With r2SCAN, we obtain for Fe₂Zr₂Ta₃ in C2/m, No. 12 (-2.4% biaxial strain in the (001) plane) an atomic volume of 17 Å³ per atom.
Calculations on CdAsI in P2₁/m, No. 11 with rVV10 yield an atomic volume of 35 Å³ per atom.